Simulation summary

Pb₈S₃Se₃Te₂ (space group #6)
functional: rev-vdW-DF2
effective mass of electrons: 0.37 m0

B₂NP (space group #38), 3 GPa
functional: PET-OMat-S+D3(BJ) (machine-learned potential)
atomic volume: 11.3 Å³/atom

rutile-type SiO₂
functional: DFT-LDA
effective mass of electrons: 0.59 m0
measured: SiO2 (amorphous): electron mass = 0.5 m_e (film, tunnelling effective mass, thermally grown thin oxide, Fowler-Nordheim tunnelling)

IrRh2Al (space group P4/mmm)
functional: GGA-PBEsol
ΔHf: -0.42 eV/atom

RbNbO₃ (space group #38), at the lattice parameters of KNbO₃
functional: GW (G0W0@PBE)
calculated lowest direct bandgap: 3.817 eV

TbIrSi₂ (space group #71), -1% uniaxial strain parallel to [100]
functional: GGA-PBE
largest local spin magnetic moment μ_spin: 5.957 μ_B
elastic strain energy: 0.880 meV atom⁻¹
stress along the uniaxial loading direction (positive for tension): -1.575 GPa

HfGe₂SiO₈ (space group #5)
functional: PET-OMat-S (machine-learned potential)
atomic volume: 17.9 Å³/atom

RbVCrO₆ (space group #74), 2 GPa
functional: DFT-LDA
atomic volume: 12.4 Å³/atom

ZnCu₂O₃ (space group #129)
functional: rev-vdW-DF2
remark: doubtful
mean density of states in a window of roughly ±0.4 eV centred on EF: 0.374 states/eV per atom

MgCd2ZnS4 (space group P3m1), +1% uniaxial strain along [1-100]
functional: r²SCAN
atomic volume: 23.3 Å³/atom

KLaZrTiO₆ (space group #10)
functional: GGA-PBE
ΔHf: -3.10 eV/atom

LiFeSe₂O₈ (space group #12)
functional: PBE+U
calculated E_CBM − E_VBM over the mesh k-points only (may exceed the true Eg, taken as 0 if below 0.1 eV): 1.96 eV

SnGe₂Se₃ (space group #156)
functional: SevenNet-l3i5 (machine-learned potential)
lowest zone-centre optic mode frequency (negative when imaginary): 46.22 1/cm

gamma′-Fe4N (space group Pm-3m), spins alternating (111) planes
functional: GGA-PBEsol
remark: doubtful: it includes the strain energy of another functional's geometry
energy difference E − E(FM start): 134.5 meV per Fe atom

TiSn2SiO8 (space group P-1)
functional: LDA+U
hole effective mass mh* harmonically averaged over directions: 1.664 m0

MgZnGe₂O₆ (space group #8)
functional: GGA-PBE
calculated band gap: 1.69 eV

TaNbP₂ (space group #44)
functional: rev-vdW-DF2
atomic volume: 15.9 Å³/atom

MoSeTe (space group #6), uniaxial strain ∥ [001]: +1.5%, transverse dimensions constant
functional: HSE06@PBE
calculated lowest direct bandgap: 1.242 eV

rock-salt ZrN (space group Fm-3m)
functional: GGA-PBEsol
mean density of states in a window of roughly ±0.4 eV centred on EF: 0.309 states/eV per atom
energy relative to the NiAs-type phase: -372.9 meV atom⁻¹

Ru₂Pd₃Si₁₀ (space group #139)
functional: SCAN
mean density of states in a window of roughly ±0.4 eV centred on EF: 0.295 states/eV per atom

InAl₄Sb₅ (space group #8)
functional: GGA-PBE
hole effective mass mh* harmonically averaged over directions: 0.156 m0

Ta₃Si₃C₅ (space group #8)
functional: GGA-PBEsol
ΔHf: 0.05 eV/atom

Ga3AlAs4 (space group Cm)
functional: HSE06@PBE
calculated lowest direct bandgap: 1.506 eV
measured: Ga0.75Al0.25As (alloy, F-43m): band gap = 1.81 eV (film, 300 K, direct, reflectivity)

CaZnFe₄O₈ (space group #160)
functional: GGA-PBE
net magnetic moment μ: 0.57 μ_B/atom